formula & symmetry & case & functional & interatomic distance of the most elongated Ni-Si neighbor pair at 11.4% applied shear strain [Å] \\
\hline
NiSi & Pnma & MnP-type structure, axes b < a < c, in shear on (100) along [010], other stresses relaxed & DFT (r2SCAN) & 2.579 \\